DFT results

| Formula | System | Theory | Remark | Result |
|---|---|---|---|---|
| N on Si's site near the interface of SiO2 on the polar faces of 4H-SiC | 0.6 Å into the 4H-SiC from interface 2, the C face, (000-1), of 4H-SiC against SiO2, at a site bonded to 4 C | DFT-HSE06 | one site in one model; one charge is only metastable; includes a wider rearrangement of the stack; this method missed its lab check; includes rebonding | 1D configuration coordinate offset ΔQ, charge states -1/-3 4.3 amu^½ Å |
| c-In2O3 | point defect Ir_In, In site type: 6 × O at mean 2.18 Å, spin polarization 1 μB at q = +1 and 0 μB at q = 0 | DD-r²SCAN | - | mass-weighted lattice relaxation ΔQ between the +1 and 0 charge states 1.38 amu^½ Å; maximum ionic displacement between the +1 and 0 charge states 0.10 angstrom |